PBEsol on HSE06 geometries predicts that a Si vacancy (charge 0; 2.0 Å into the Si from the interface; nearest its centre are Si at 2.0 Å, Si at 2.1 Å and Si at 2.1 Å) in a stack of epi-Si0.5Ge0.5 on (001) Si with no strain relaxation (remark: atoms' shifts narrowly missed their lab check; one small model of the interface) has an initial-state Si 2p BE with the defect minus that without it, for one atom 2.0 Å from the defect center of 0.41 eV, an initial-state Si 2p core-electron binding energy shift (ΔCEBE) induced by the defect on one atom lying 2.1 Å from its centre, the lower in value of 2 classes at that radius of 0.31 eV, a change in Si 2p binding energy on introducing the defect (initial-state model, 2-atom average for the higher-valued of 2 kinds of site 2.1 Å from the defect centre) of 0.38 eV, a defect-induced Si 2p core-level binding energy shift (initial-state approximation, mean of 4 atoms at 3.6 Å from the defect centre) of 0.25 eV, a defect-induced Si 2p core-level binding energy shift (initial-state approximation, mean of 2 atoms at 3.8 Å from the defect centre) of -0.07 eV and a defect-induced Si 2p core-level binding energy shift (initial-state approximation, mean of 5 atoms at 3.9 Å from the defect centre) of -0.08 eV.

PBEsol on HSE06 geometries predicts that a Si dangling bond (backed by three Si) (charge 0; spin moment 1 μB; 0.8 Å into the Si0.75Ge0.25 from the interface; nearest its centre are Si at 0.0 Å, Si at 2.3 Å and Si at 2.3 Å) in a stack of SiO2-capped Si0.75Ge0.25(001) pseudomorphically strained to silicon (remark: atoms' shifts narrowly missed their lab check; one small model of the interface; the alloy is an ordered stand-in) has an initial-state Si 2p BE with the defect minus that without it, for one atom 0.0 Å from the defect center of 0.24 eV, a defect-induced Si 2p core-level binding energy shift (initial-state approximation, mean of 2 atoms at 2.3 Å from the defect centre) of 0.03 eV, an initial-state Si 2p BE with the defect minus that without it, for one atom 2.4 Å from the defect center of 0.07 eV, an initial-state O 1s BE with the defect minus that without it, for one atom 3.3 Å from the defect center of 0.01 eV, an initial-state O 1s BE with the defect minus that without it, for one atom 3.4 Å from the defect center of 0.00 eV and a defect-induced Si 2p core-level binding energy shift (initial-state approximation, mean of 2 atoms at 3.4 Å from the defect centre) of 0.03 eV.

PBEsol on HSE06 geometries predicts that a Si dangling bond (backed by three Si, a centre of the Pb family) (charge -1; 0.7 Å into the Si from the interface; nearest its centre are Si at 0.0 Å, Si at 2.3 Å and Si at 2.3 Å) in a stack of Si(111)–SiO2 interface (remark: atoms' shifts narrowly missed their lab check; one small model of the interface) has an initial-state Si 2p BE with the defect minus that without it, for one atom 0.0 Å from the defect center of -0.98 eV, a defect-induced Si 2p core-level binding energy shift (initial-state approximation, mean of 2 atoms at 2.3 Å from the defect centre) of -0.47 eV, an initial-state Si 2p BE with the defect minus that without it, for one atom 2.4 Å from the defect center of -0.49 eV, an initial-state O 1s BE with the defect minus that without it, for one atom 3.2 Å from the defect center of -0.38 eV, an initial-state O 1s BE with the defect minus that without it, for one atom 3.5 Å from the defect center of -0.39 eV and an initial-state Si 2p BE with the defect minus that without it, for one atom 3.6 Å from the defect center of -0.35 eV.

PBEsol on HSE06 geometries predicts that interstitial H (charge +1; 1.4 Å into the amorphous SiO2 from the interface at the Si face (0001) of 4H-SiC; nearest its centre are H at 0.0 Å, N at 1.0 Å and O at 1.9 Å) in a stack of 4H-SiC with a nitrided SiO2 dielectric on its polar faces (remark: atoms' shifts narrowly missed their lab check; one small model of the interface) has an initial-state Si 2p BE with the defect minus that without it, for one atom 2.8 Å from the defect center of 0.57 eV, a defect-induced O 1s core-level binding energy shift (initial-state approximation, mean of 2 atoms at 2.9 Å from the defect centre) of 0.77 eV, an initial-state Si 2p BE with the defect minus that without it, for one atom 3.0 Å from the defect center of 0.55 eV, an initial-state O 1s BE with the defect minus that without it, for one atom 3.1 Å from the defect center of 0.88 eV, an initial-state O 1s BE with the defect minus that without it, for one atom 3.2 Å from the defect center of 0.51 eV and an initial-state Si 2p BE with the defect minus that without it, for one atom 3.3 Å from the defect center of 0.43 eV.

PBEsol on HSE06 geometries gives a Si dangling bond (backed by three N) with Sb in place of the Si (charge -2; 6.5 Å into the amorphous Si3N4 from the interface; nearest its centre are Sb at 0.0 Å, N at 2.1 Å and N at 2.2 Å) in a stack of SiO2/Si3N4 (remark: atoms' shifts narrowly missed their lab check; one small model of the interface; the defect has rebonded away from its first site) a change in Si 2p binding energy on introducing the defect (initial-state model, 2-atom average for the higher-valued of 2 kinds of site 3.1 Å from the defect centre) of -0.94 eV, an initial-state Si 2p BE with the defect minus that without it, for one atom 3.2 Å from the defect center of -1.22 eV, an initial-state N 1s BE with the defect minus that without it, for one atom 3.3 Å from the defect center of -0.71 eV, an initial-state N 1s BE with the defect minus that without it, for one atom 3.4 Å from the defect center of -0.64 eV, an initial-state Si 2p BE with the defect minus that without it, for one atom 3.4 Å from the defect center of -0.78 eV and an initial-state Si 2p BE with the defect minus that without it, for one atom 3.5 Å from the defect center of -0.91 eV.

PBEsol on HSE06 geometries gives a Si dangling bond (backed by three Si) with added OH (charge 0; 0.5 Å into the amorphous HfO2 from the interface; nearest its centre are O at 0.5 Å, H at 1.0 Å and Si at 1.3 Å) in a stack of Si(001)–HfO2 interface (remark: atoms' shifts narrowly missed their lab check; one small model of the interface) an initial-state Si 2p BE with the defect minus that without it, for one atom 1.3 Å from the defect center of 0.41 eV, an initial-state O 1s BE with the defect minus that without it, for one atom 2.5 Å from the defect center of 0.21 eV, an initial-state Si 2p BE with the defect minus that without it, for one atom 2.9 Å from the defect center of -0.12 eV, an initial-state Si 2p BE with the defect minus that without it, for one atom 3.0 Å from the defect center of -0.08 eV, an initial-state Si 2p BE with the defect minus that without it, for one atom 3.1 Å from the defect center of -0.15 eV and an initial-state Hf 4f BE with the defect minus that without it, for one atom 3.2 Å from the defect center of 0.19 eV.

PBEsol on HSE06 geometries gives a Si dangling bond (backed by two Si and one O) with added F (charge 0; 0.1 Å into the amorphous SiO2 from the Si/SiO2 interface at the channel's upper face; nearest its centre are F at 0.8 Å, Si at 0.8 Å and O at 2.0 Å) in a stack of Si(001) with a SiO2 interlayer under HfO2 (model 2) (remark: atoms' shifts narrowly missed their lab check; one small model of the interface) an initial-state Si 2p BE with the defect minus that without it, for one atom 0.8 Å from the defect center of 0.62 eV, an initial-state O 1s BE with the defect minus that without it, for one atom 2.0 Å from the defect center of 0.11 eV, a defect-induced Si 2p core-level binding energy shift (initial-state approximation, mean of 2 atoms at 2.7 Å from the defect centre) of 0.00 eV, an initial-state O 1s BE with the defect minus that without it, for one atom 3.6 Å from the defect center of 0.00 eV, an initial-state Si 2p BE with the defect minus that without it, for one atom 3.6 Å from the defect center of 0.06 eV and an initial-state Si 2p BE with the defect minus that without it, for one atom 3.8 Å from the defect center of 0.02 eV.

PBEsol on HSE06 geometries gives a Ga dangling bond (backed by three N) with added F (charge 0; at the interface at the Ga face (0001) of GaN; nearest its centre are F at 0.9 Å, Ga at 0.9 Å and N at 2.2 Å) in a stack of SiO2 on the polar faces of GaN (remark: atoms' shifts narrowly missed their lab check; one small model of the interface) an initial-state Si 2p BE with the defect minus that without it, for one atom 3.7 Å from the defect center of -0.11 eV, an initial-state Ga 2p BE with the defect minus that without it, for one atom 3.7 Å from the defect center of -0.01 eV, a defect-induced Ga 2p core-level binding energy shift (initial-state approximation, mean of 2 atoms at 3.9 Å from the defect centre) of 0.11 eV and an initial-state N 1s BE with the defect minus that without it, for one atom 4.0 Å from the defect center of 0.08 eV.